RPBE//rev-vdW-DF2 gives CH$_{2}$CHC(O)CHCCHC adsorbed on the Ru(0001) surface (remark: the same calculation in rev-vdW-DF2 missed its lab check) an E$_{form}$ (ref. CH$_{4}$(g), H$_{2}$O(g), H$_{2}$(g)) of 8.97 eV.